[PBE0-D3(BJ)//ωB97X-D3(BJ)] gaseous FeBr(CO)4, name: bromotetracarbonyliron (remark: not checked against measurements): VIE = 8.36 eV
[CCSD(T)//ωB97X-D3(BJ)] gaseous TeOBr2, name: dibromooxotellurium (remark: not checked against measurements): VIE = 10.32 eV, adiabatic ionization energy = 10.10 eV, vertical electron affinity = 1.10 eV, adiabatic electron affinity (EA_a) = 2.75 eV, anion VDE = 3.99 eV